Computed values

gaseous InMe2(Me-amd), name: (N,N'-dimethylacetamidinato)dimethylindium
functional: binary-encounter-Bethe (BEB) theory on G0W0 levels//ωB97X-D3(BJ)
remark: not checked against measurements
peak position of the electron-impact ionization cross section: 74 eV

gaseous POCl, name: chlorooxophosphorus
functional: binary-encounter-Bethe (BEB) theory on G0W0 levels//ωB97X-D3(BJ)
remark: not checked against measurements
peak position of the electron-impact ionization cross section: 76 eV

gaseous GeCl3(NiPr2), name: trichloro(diisopropylamino)germane
functional: binary-encounter-Bethe (BEB) theory on G0W0 levels//ωB97X-D3(BJ)
remark: not checked against measurements
peak position of the electron-impact ionization cross section: 72 eV

gaseous AsMe2(NCO), name: (isocyanato)dimethylarsine
functional: binary-encounter-Bethe (BEB) theory on G0W0 levels//ωB97X-D3(BJ)
remark: not checked against measurements
peak position of the electron-impact ionization cross section: 76 eV

gaseous SnMeBr2, name: dibromo(methyl)tin
functional: binary-encounter-Bethe (BEB) theory on G0W0 levels//ωB97X-D3(BJ)
remark: not checked against measurements
peak position of the electron-impact ionization cross section: 59 eV

gaseous SiCl3(hfac), name: trichloro(hexafluoroacetylacetonato)silane
functional: binary-encounter-Bethe (BEB) theory on Hartree-Fock orbitals with an ωB97M-V threshold
remark: not checked against measurements
peak position of the electron-impact ionization cross section: 96 eV

gaseous 4-CF3C6H4NH2, name: 4-(trifluoromethyl)aniline
functional: binary-encounter-Bethe (BEB) theory on G0W0 levels//ωB97X-D3(BJ)
remark: not checked against measurements
peak position of the electron-impact ionization cross section: 86 eV

gaseous TeH(hmds), name: (bis(trimethylsilyl)amido)hydridotellurium
functional: binary-encounter-Bethe (BEB) theory on Hartree-Fock orbitals with an ωB97M-V threshold
remark: not checked against measurements
peak position of the electron-impact ionization cross section: 68 eV

gaseous AsCl2(SH), name: dichloro(sulfanyl)arsine
functional: binary-encounter-Bethe (BEB) theory on G0W0 levels//ωB97X-D3(BJ)
remark: not checked against measurements
peak position of the electron-impact ionization cross section: 64 eV

gaseous MgEtCl, name: chloro(ethyl)magnesium
functional: binary-encounter-Bethe (BEB) theory on G0W0 levels//ωB97X-D3(BJ)
remark: not checked against measurements
peak position of the electron-impact ionization cross section: 64 eV

gaseous InMeF(dmp), name: (3-dimethylaminopropyl)fluoro(methyl)indium
functional: binary-encounter-Bethe (BEB) theory on G0W0 levels//ωB97X-D3(BJ)
remark: not checked against measurements
peak position of the electron-impact ionization cross section: 79 eV

gaseous SeF4, name: selenium tetrafluoride
functional: binary-encounter-Bethe (BEB) theory on G0W0 levels//ωB97X-D3(BJ)
remark: not checked against measurements
peak position of the electron-impact ionization cross section: 112 eV

gaseous Si2Br6, name: hexabromodisilane
functional: binary-encounter-Bethe (BEB) theory on G0W0 levels//ωB97X-D3(BJ)
remark: not checked against measurements
peak position of the electron-impact ionization cross section: 60 eV

gaseous AlF2I, name: difluoroiodoaluminium
functional: binary-encounter-Bethe (BEB) theory on G0W0 levels//ωB97X-D3(BJ)
remark: not checked against measurements
peak position of the electron-impact ionization cross section: 74 eV

gaseous MgCp(OtBu), name: (tert-butoxo)(cyclopentadienyl)magnesium
functional: binary-encounter-Bethe (BEB) theory on G0W0 levels//ωB97X-D3(BJ)
remark: not checked against measurements
peak position of the electron-impact ionization cross section: 72 eV

gaseous Ca(allyl), name: (allyl)calcium
functional: binary-encounter-Bethe (BEB) theory on G0W0 levels//ωB97X-D3(BJ)
remark: not checked against measurements
peak position of the electron-impact ionization cross section: 54 eV